Calculated properties

Task: estimate the SevenNet-0 (machine-learned potential) result for H6KLuMg in P3m1 (remark: doubtful: it relaxed to a cell whose proportions differ from the given one's by over 8%; without LO-TO splitting).
Answer: maximum zone-center phonon frequency (no LO-TO splitting) 1560 cm⁻¹

Q: What does r²SCAN+D4 give for CsS2O6 in Fd-3m?
A: The average DOS within approximately ±0.4 eV of the Fermi level is 0.051 states/eV per atom.

Q: What does optB88-vdW give for Mo2Se8TaW in P3m1?
A: The average DOS within approximately ±0.4 eV of the Fermi level is 0.199 states/eV per atom.

Task: estimate the rev-vdW-DF2 result for NiO3P in C2/m.
Answer: first-shell ⟨d⟩ at the O site 1.566 angstrom

Q: What does DFT-r2SCAN give for LaO3Sc in P3m1 (at 2 GPa)?
A: The dilatation ΔV/V is -1.614 %.

Q: What does HSE06@PBE give for SSe3W2 in P2/m (-1% biaxial strain in the (001) plane)?
A: The theoretical minimum direct band gap is 1.538 eV.

Q: What does BLYP give for CuNi in Pm-3m (remark: doubtful: it includes the strain energy of another functional's geometry)?
A: The formation energy from the elements is 0.10 eV/atom.

Q: What does WC give for AlInMgO4 in R3m (+1.6% biaxial strain in the (0001) plane)?
A: The theoretical band-gap energy is 2.44 eV.

Task: estimate the DFT-PBE result for In3ScO6 in R-3 (R-3 order with 50% unlike pairs) (remark: doubtful: it includes the strain energy of another functional's geometry).
Answer: ΔE relative to the R3 configuration 1.620 meV/atom

Q: What does PET-MAD-S 1.6 (machine-learned potential) give for Cd2SSe in P3m1 (remark: without LO-TO splitting)?
A: The maximum zone-center phonon frequency (no LO-TO splitting) is 290 cm⁻¹.

Q: What does DFT-r2SCAN give for Hf3O8Sn in P-4m2 (at 6 GPa)?
A: The theoretical minimum direct band gap is 3.507 eV.

Q: What does revPBE give for HfN3NbZr in Imm2 (+2.25% biaxial strain in the (100) plane)?
A: The average DOS within approximately ±0.2 eV of the Fermi level is 0.373 states/eV per atom, the energy relative to the unstrained structure is 18.11 meV/atom and the mean in-plane stress (negative in compression) is 10.34 GPa.